Computed values

We ran rev-vdW-DF2//r2SCAN+rVV10 on the reaction NH3(g) → NH2* + H* (dissociative adsorption) at neighbouring atoms of two dimers in one row (bare Si and bare Si) on H-terminated Si(001)-(2×1) except at the reaction site (2.36 nm² surface cell) (remark: not checked against measurements) and found that its adsorption energy before reaction (negative if bound) is -1.41 eV and its reaction energy relative to the separated reactants is -2.46 eV.